Calculated properties

RhAl (CsCl prototype), Σ5 (310)[001] symmetric tilt GB, Co on Rh site, on the most open Rh site of the GB, 1 solute/0.84 nm² / DFT-r2SCAN (remark: not checked against measurements) / segregation energy from a substitutional site in bulk RhAl (negative if bound): 0.34 eV